Within PBEsol+DMFT, Co4NbTi3 in R-3m is found to have a largest lasting moment of a d shell in the paramagnet of 0.319 μB, a largest instantaneous moment of a d shell of 1.768 μB and a mass enhancement of the quasiparticles of 1.421.
NbPbO3 in Pm-3m (using the PbTiO3 cell parameters) was studied in PBEsol+DMFT, where its largest lasting moment of a d shell in the paramagnet equals 0.148 μB, its largest instantaneous moment of a d shell equals 1.483 μB and its mass enhancement of the quasiparticles equals 1.154.
Within PBEsol+DMFT, IrCo12Ga3 in P4/mmm is found to have a largest lasting moment of a d shell in the paramagnet of 0.750 μB, a largest instantaneous moment of a d shell of 1.572 μB and a mass enhancement of the quasiparticles of 2.134.
CoIrZr in Imma (-1.5% isotropic strain within the (010) plane) was studied in PBEsol+DMFT, where its largest lasting moment of a d shell in the paramagnet equals 0.318 μB, its largest instantaneous moment of a d shell equals 1.506 μB and its mass enhancement of the quasiparticles equals 1.304.
WNiO4 in P2/c was studied in PBEsol+DMFT, where its largest lasting moment of a d shell in the paramagnet equals 1.834 μB and its largest instantaneous moment of a d shell equals 1.884 μB.
Within PBEsol+DMFT, IrFe5 in Cmmm (at a pressure of 7.5 GPa) is found to have a largest lasting moment of a d shell in the paramagnet of 1.946 μB and a largest instantaneous moment of a d shell of 2.422 μB.
V2MgB6 in P6/mmm was studied in PBEsol+DMFT, where its largest lasting moment of a d shell in the paramagnet equals 0.103 μB, its largest instantaneous moment of a d shell equals 1.787 μB and its mass enhancement of the quasiparticles equals 1.203.
InPd6Y2 in P-3m1 was studied in PBEsol+DMFT, where its largest lasting moment of a d shell in the paramagnet equals 0.006 μB, its largest instantaneous moment of a d shell equals 0.683 μB and its mass enhancement of the quasiparticles equals 1.012.
Within PBEsol+DMFT, MnPd7 in I4/mmm is found to have a largest lasting moment of a d shell in the paramagnet of 4.207 μB and a largest instantaneous moment of a d shell of 4.275 μB.
Ni2FeV in P4/mmm (under biaxial strain of +1% in the (001) plane, other dimensions fixed) was studied in PBEsol+DMFT, where its largest lasting moment of a d shell in the paramagnet equals 0.734 μB, its largest instantaneous moment of a d shell equals 1.931 μB and its mass enhancement of the quasiparticles equals 1.765.
V3SSe5 in Cm was studied in PBEsol+DMFT, where its largest lasting moment of a d shell in the paramagnet equals 0.564 μB, its largest instantaneous moment of a d shell equals 1.867 μB and its mass enhancement of the quasiparticles equals 1.578.
Within PBEsol+DMFT, MnNaCs2H6 in P-3m1 (+1.5% isotropic strain within the (0001) plane) is found to have a largest lasting moment of a d shell in the paramagnet of 2.251 μB and a largest instantaneous moment of a d shell of 2.528 μB.
AuAgNi8La4Sb6 in I-42m was studied in PBEsol+DMFT, where its largest lasting moment of a d shell in the paramagnet equals 0.067 μB, its largest instantaneous moment of a d shell equals 0.964 μB and its mass enhancement of the quasiparticles equals 1.243.
Co2TiAs2 in P-3m1 (+0.5% uniaxial strain parallel to [1-100]) was studied in PBEsol+DMFT, where its largest lasting moment of a d shell in the paramagnet equals 0.171 μB, its largest instantaneous moment of a d shell equals 1.619 μB and its mass enhancement of the quasiparticles equals 1.339.
AlZnCo2Rh2Ti2 in Pmmm was studied in PBEsol+DMFT, where its largest lasting moment of a d shell in the paramagnet equals 0.304 μB, its largest instantaneous moment of a d shell equals 1.577 μB and its mass enhancement of the quasiparticles equals 1.446.
Cr2BaO5 in Pmmn was studied in PBEsol+DMFT, where its largest lasting moment of a d shell in the paramagnet equals 1.915 μB and its largest instantaneous moment of a d shell equals 2.285 μB.
AgTi2 in I4/mmm was studied in PBEsol+DMFT, where its largest lasting moment of a d shell in the paramagnet equals 0.089 μB, its largest instantaneous moment of a d shell equals 1.680 μB and its mass enhancement of the quasiparticles equals 1.178.
Within PBEsol+DMFT, PdCoY2C in P4/mmm is found to have a largest lasting moment of a d shell in the paramagnet of 0.205 μB, a largest instantaneous moment of a d shell of 1.482 μB and a mass enhancement of the quasiparticles of 1.216.
FePd in C2/m was studied in PBEsol+DMFT, where its largest lasting moment of a d shell in the paramagnet equals 2.634 μB and its largest instantaneous moment of a d shell equals 2.829 μB.
Within PBEsol+DMFT, CoFe6Si in P4/mmm (+1% isotropic strain within the (110) plane) is found to have a largest lasting moment of a d shell in the paramagnet of 2.111 μB and a largest instantaneous moment of a d shell of 2.464 μB.
Rh2B3 in P63/mmc was studied in PBEsol+DMFT, where its largest lasting moment of a d shell in the paramagnet equals 0.052 μB, its largest instantaneous moment of a d shell equals 1.293 μB and its mass enhancement of the quasiparticles equals 1.053.
PtMnO3 in R-3 was studied in PBEsol+DMFT, where its largest lasting moment of a d shell in the paramagnet equals 4.789 μB and its largest instantaneous moment of a d shell equals 4.811 μB.
Within PBEsol+DMFT, CrZrSi4C6 in Pmm2 (-1% uniaxial strain parallel to [001]) is found to have a largest lasting moment of a d shell in the paramagnet of 0.826 μB, a largest instantaneous moment of a d shell of 2.053 μB and a mass enhancement of the quasiparticles of 1.760.
Within PBEsol+DMFT, LaRuC2 in Cmcm (+4.5% shear strain between [001] and [100]) is found to have a largest lasting moment of a d shell in the paramagnet of 0.129 μB, a largest instantaneous moment of a d shell of 1.511 μB and a mass enhancement of the quasiparticles of 1.081.
Within PBEsol+DMFT, RuKO3 in Pm-3m is found to have a largest lasting moment of a d shell in the paramagnet of 0.688 μB, a largest instantaneous moment of a d shell of 1.785 μB and a mass enhancement of the quasiparticles of 1.553.
Within PBEsol+DMFT, PtFe2 in C2/m (at a pressure of 3 GPa) is found to have a largest lasting moment of a d shell in the paramagnet of 2.445 μB and a largest instantaneous moment of a d shell of 2.721 μB.
Al2Cr6O in P-3m1 was studied in PBEsol+DMFT, where its largest lasting moment of a d shell in the paramagnet equals 0.538 μB, its largest instantaneous moment of a d shell equals 2.113 μB and its mass enhancement of the quasiparticles equals 1.617.
Within PBEsol+DMFT, Al3Cr in I4/mmm (uniaxial [001] strain of +2%, laterally clamped) (remark: not the ground state) is found to have a largest lasting moment of a d shell in the paramagnet of 2.096 μB and a largest instantaneous moment of a d shell of 2.731 μB.
MoSiO2 in P3m1 (at 2 GPa) was studied in PBEsol+DMFT, where its largest lasting moment of a d shell in the paramagnet equals 0.108 μB, its largest instantaneous moment of a d shell equals 1.622 μB and its mass enhancement of the quasiparticles equals 1.098.
Pd6MnZr in P4/mmm was studied in PBEsol+DMFT, where its largest lasting moment of a d shell in the paramagnet equals 4.089 μB and its largest instantaneous moment of a d shell equals 4.168 μB.
Within PBEsol+DMFT, Rh7Ir in Fm-3m is found to have a largest lasting moment of a d shell in the paramagnet of 0.131 μB, a largest instantaneous moment of a d shell of 1.315 μB and a mass enhancement of the quasiparticles of 1.190.
Within PBEsol+DMFT, Mn2CoIn in F-43m (+2.4% biaxial strain in the (001) plane, other dimensions held) is found to have a largest lasting moment of a d shell in the paramagnet of 3.434 μB and a largest instantaneous moment of a d shell of 3.618 μB.